Simulation summary

formula; symmetry; theory; states at the Fermi level per eV per atom of its element (Ba 5d); states at the Fermi level per eV per atom of its element (As 4s); states at the Fermi level per eV per atom of its element (As 4p); states at the Fermi level per eV per atom of its element (O 2p); states at the Fermi level per eV per atom of its element (N 2p)
Ba6As2ON; P21/c, monoclinic; r2SCAN+rVV10; 0.63; 0.016; 0.047; 0.010; 0.020